Simulation summary

formula; symmetry; functional; electronic density of states near the Fermi level (within about 0.2 eV) [states/eV per atom]
InGa2NAs2; Imm2; mBEEF; 0.043
Mo3Au5; Cmmm; r2SCAN; 0.930
BaCu2P2; I4/mmm; r2SCAN; 0.491
Ni4InSn2Sb; I4/mmm; SOGGA11; 0.713